DFT results

compound, symmetry, functional, lowest optical phonon at the zone centre (negative if imaginary) [cm⁻¹]
Ga3BNAs3, Pmm2, PET-OMat-S (machine-learned potential), 60.39
CuPtTi, "P4/nmm, No. 129", MACE-MPA-0 (machine-learned potential), 86.32